Simulation summary

With HSE06@PBE, we obtain for a (010) slab of orthorhombic ordered Sn0.5Ge0.5O2 [Cmmm] (6.6 Å slab) an electron affinity χ of 6.19 eV.
Calculations on a two-dimensional crystal of monoclinic indium aluminum sulfide (InAlS3) [Cm] (2L) with PBE+D3 (remark: doubtful) yield an electron affinity χ of 5.31 eV.